According to DFT-LDA, AlZn3 [No. 194] (remark: doubtful: it includes the strain energy of another functional's geometry) has a mixing energy relative to Al and Zn in the P63/mmc structure of 49.34 meV per atom.